crystal; space group; case; method; volume [Å³ per atom]
CsCl-type RuSi; Pm-3m; -; DFT (PBE); 12.7
TiMoN2; #164; -; PET-OMat-S (machine-learned potential); 9.9
Ba2TiSnO6; Fm-3m; -; PET-OMat-S (machine-learned potential); 13.9
LiBiTi2O6; #25; uniaxially strained by +2.4% along [100]; SevenNet-0 (machine-learned potential); 13.8